Calculated properties

DFT-r2SCAN predicts that Fe$_{7}$Al$_{8}$ in Cmmm has a max. atomic moment of 2.32 μ_B, a magnetic polarization J of 0.08 T and a magnitude of the spin polarisation of the Fermi-level density of states of 5 %.
DFT-r2SCAN gives WMn$_{2}$B$_{4}$ in Immm a max. atomic moment of 2.17 μ_B, a magnetic polarization J of 0.82 T, a magnitude of the spin polarisation of the Fermi-level density of states of 29 % and a FM stabilisation energy against the most favourable competing order of 19.4 meV per magnetic atom.